First-principles data

1. aminated monoclinic HfO2(001), with 3.8 bridging NH2 and 3.8 bridging OH per nm², F atom (bonded to 2 Hf of the surface) of reacted HF (split into F (on Hf) and H (on N)), coverage 0.95 per nm²: r2SCAN ΔSCF on r2SCAN+rVV10 geometries (remark: not checked against measurements; the surface is metastable, as it has a lower form; other products may be lower) F 1s binding energy shift relative to F bonded to H in gas-phase HF -4.99 eV, F 1s CLS in the initial-state approximation, relative to F bonded to H in isolated HF molecules -1.35 eV, final-state relaxation contribution to the F 1s chemical shift from fluorine bonded to hydrogen in the free HF molecule -3.64 eV
2. Zr adatom on Rh(110): transition-state theory on r2SCAN+rVV10 with PBEsol's prefactor (remark: this method missed its lab check on barriers; the adatom is metastable, as it's lower once it enters or rearranges the surface; the slab's magnetism may be an artefact) site-to-site jump frequency per path along the easiest direction at 25 °C 1e+09 s⁻¹, site-to-site jump frequency per path along the easiest direction at 100 °C 4.3e+09 s⁻¹, site-to-site jump frequency per path along the easiest direction at 250 °C 2.3e+10 s⁻¹, site-to-site jump frequency per path along the easiest direction at 400 °C 5.7e+10 s⁻¹
3. bare Ti(0001) surface, O atom (in CH3O; bonded to C, and to 3 Ti of the surface) of reacted MeOH (split into CH3O (on Ti) and H (on Ti)), coverage 0.84 per nm²: r2SCAN on r2SCAN+rVV10 geometries (remark: other products may be lower) ground-state q_Bader(O) -1.31 e, Bader atomic charge q(O) in the core-hole final state, hole charge counted -0.82 e, extra electrons in the adsorbate's Bader volumes with the core hole relative to the ground state (overestimate of charge transfer) 0.39
4. amorphous In-Zn oxide (In:Zn = 1:3), O atom (bonded to 2 In and 2 Zn; 3.33 Å from the defect) at interstitial H (charge +1; as a hydroxyl; nearest metals Zn at 2.3 Å, Zn at 2.5 Å, Zn at 2.5 Å, Zn at 2.5 Å and In at 2.6 Å): HSE06 on r2SCAN geometries (remark: such values missed their lab check; a learned potential made the glass) C_Q(¹⁷O) 1.22 MHz
5. clean Cu2O(111), reaction Cu* + NbCl5(g) → [1 Nb in Cu's place, with 4 Cl adsorbed]* + CuCl(g) at a top Cu atom (originally bonded to 1 O), 1.24 nm² cell: r2SCAN+rVV10 (remark: not checked against measurements; a state may be metastable; another spin state is close in energy; its electronic state is in doubt) ΔE_rxn of the conversion -2.57 eV
6. W_Ga point defect close to the interface of amorphous Al2O3 on amorphous InGa3Zn2O8, 6.4 Å into the amorphous InGa3Zn2O8 from interface 1: HSE06 (remark: one site in one model; the glass itself may hold the carrier; includes a wider rearrangement of the stack; an unsure charge correction) defect level (+3/+2) above EV of a-InGa3Zn2O8 2.66 eV
7. adsorbate-free β-Si3N4(0001), O atom (in C12H9Co2O6; bonded to C, and to Si of the surface; O-C 1.23 Å, O-surface Si 1.74 Å) of reacted dicobalt hexacarbonyl tert-butylacetylene (split into C12H9Co2O6 (on N and Si) and H (on N)), coverage 0.67 per nm²: r2SCAN ΔSCF on r2SCAN+rVV10 geometries (remark: not checked against measurements; the surface is metastable, as it has a lower form; other products may be lower) core-level O 1s binding-energy shift (relative to O bonded to C in gaseous CCTBA) -0.37 eV, initial-state part of the O 1s shift (relative to O bonded to C in gaseous CCTBA) 0.88 eV, final-state (screening) part of the O 1s shift (relative to O bonded to C in gaseous CCTBA) -1.25 eV
8. H-occupied O vacancy in amorphous In-Ti oxide with In:Ti = 5:1, charge +1, with H bonded to In at 1.93 Å, In at 2.24 Å, In at 2.25 Å, and 2.69 Å from the nearest O: r²SCAN (remark: a learned potential made the glass; this method's wavenumbers just missed their lab check) highest harmonic vibrational frequency of H 1211 cm^-1, q_Bader(H) -0.48 e